At the rMS-RPBEl level, a neutral zirconium-on-hafnium antisite (Zr_Hf) in HfZrSe3Te (C2/m) (36-atom host supercell, chemical potentials taken from the elemental phases) (remark: doubtful: it includes the strain energy of another functional's geometry) shows a defect formation energy of -0.15 eV.
At the vdW-DF2 level, a neutral sulfur-site vacancy (V_S) (next to 3 In and 1 Mg) in Mg2TiIn3S8 (R-3m) (28-atom host supercell, chemical potentials taken from the elemental phases) (remark: doubtful: it includes the strain energy of another functional's geometry) shows a defect formation energy of 2.02 eV.